## ScAgCuSi (space group F-43m)
rMS-RPBEl results
formation enthalpy: -0.19 eV atom⁻¹

## hexagonal LaAg2Al3 (space group P6/mmm)
GGA-PBEsol results
formation enthalpy: -0.41 eV atom⁻¹

## tetragonal rubidium aluminate (RbAlO2) (space group I-42d)
DFT-LDA results
remark: doubtful: it includes the strain energy of another functional's geometry
formation enthalpy: -2.89 eV atom⁻¹

## tetragonal Rb2WOCl5 (space group I4mm)
r2SCAN+D3(BJ) results
formation enthalpy: -1.86 eV atom⁻¹

## orthorhombic Nb2NiSi2 (space group Immm)
AM05 results
remark: doubtful: it includes the strain energy of another functional's geometry
formation enthalpy: -0.83 eV atom⁻¹

## tetragonal lithium tetraiodoaluminate (LiAlI4) (space group I-4)
GGA-PBEsol results
formation enthalpy: -1.06 eV atom⁻¹

## In2Al2AsSb3 (space group Pmm2)
TM results
formation enthalpy: -0.07 eV atom⁻¹

## trigonal Al4AsSb3 (space group P3m1)
GGA-PBEsol results
formation enthalpy: -0.16 eV atom⁻¹

## IrPdHf2 (space group Fm-3m)
GGA-PBEsol results
formation enthalpy: -0.78 eV atom⁻¹

## rhombohedral CSi13 (space group R3m)
HSE06 hybrid DFT results
remark: doubtful: it includes the strain energy of another functional's geometry
formation enthalpy: 0.16 eV atom⁻¹

## orthorhombic Ca2P (space group Pnnm)
r2SCAN meta-GGA results
formation enthalpy: -1.01 eV atom⁻¹

## Rb2MgSnSe4 (space group I-4)
DFT-LDA results
formation enthalpy: -0.96 eV atom⁻¹